{"compound": "polar Pca2₁ ZrO₂ with cation-site V and anion-site N fractions of 6.25% and 3.12% respectively", "system": "no applied stress, one SQS realization with cell contents Zr₃₀V₂O₆₂N₂", "method": "DFT-LDA", "remark": "not checked against measurements", "mean optical permittivity": 5.75}
{"compound": "Nb", "space_group": "Im-3m", "system": "Beᵢ migration", "method": "r²SCAN", "remark": "this method missed its lab check", "energy of the highest saddle above the substitutional guest [eV]": 1.62}
{"compound": "reaction CoH(PF₃)₄(g) + 2 SiCl₄(g) + 7/2 H₂(g) → CoSi₂(s) + 4 PF₃(g) + 8 HCl(g)", "method": "ωB97M-V with measured sublimation enthalpies and rev-vdW-DF2's formation energy of the solid", "remark": "this method missed its lab check", "reaction enthalpy at 298 K [eV]": 5.50}
{"compound": "OH-terminated α-cristobalite SiO₂(101) with 4.9 single Si-OH groups per nm²", "system": "band of the Hf-N stretch of N bonded to two C and Hf (mixed with the rock of CH3 bonded to N; symmetric N-C stretch of CH3 bonded to N; one mode per cell) at the reacting site after the step O-H* + HfCp(NMe2)3 → O-Hf(NMe2)3* + CpH, lateral cell size 1.6 nm²", "method": "rev-vdW-DF2", "remark": "such values missed their lab check in r2SCAN+rVV10; the product may have lower forms", "harmonic wavenumber [cm-1]": 527}
{"compound": "*MoOF₄ → *MoOF₃ + *F on C₂H₅*-precovered Mo(110), 3.6 C₂H₅* nm⁻²", "system": "simulation cell of 1.12 nm² in the surface plane", "method": "harmonic transition-state theory on RPBE//rev-vdW-DF2", "remark": "the barrier may be too high, as the path starts above the reactants' lowest state; may be too fast, as any rise to the separated fragments isn't counted", "log10 of the reaction probability per collision from the gas (300 °C, if the layer doesn't block it)": 0.0}
{"compound": "gas-phase dissociative electron attachment e⁻ + CoCp(CO)(NMe3) → CoCp(CO)⁻ + NMe3", "method": "PBE0-D3(BJ)//ωB97X-D3(BJ)", "remark": "not checked against measurements; a ground state's spin is unsure", "thermochemical threshold energy at 0 K [eV]": -0.21}
{"compound": "clean Ni(111)", "system": "ordered monolayer of the alcohol C10H5F17O (R-OH → RO* + ½ H2, R = 1H,1H,2H,2H-perfluorodecyl), grafting density 3.21 molecules/nm², 1 per simulation cell", "method": "rev-vdW-DF2", "number of gauche bonds in the tails [per cell]": 0, "mean number of bonds to the surface [per molecule]": 3, "mean bond length from the molecule's O to the surface's Ni [Å]": 1.96}
{"compound": "YAl₃N₄", "space_group": "Cm", "system": "point defect Re(Al), ordered-alloy cell, site 2a, N coordination number 4, mean interatomic distance to these N atoms 1.96 Å", "method": "HSE", "distance from the Re atom to its nearest neighbour, N (charge +1) [Å]": 1.93, "displacement of the Re atom from the lattice site (charge +1) [Å]": 0.21, "distance from the Re atom to its nearest neighbour, N (charge 0) [Å]": 1.92, "displacement of the Re atom from the lattice site (charge 0) [Å]": 0.54, "distance from the Re atom to its nearest neighbour, N (charge -1) [Å]": 1.92, "displacement of the Re atom from the lattice site (charge -1) [Å]": 0.63}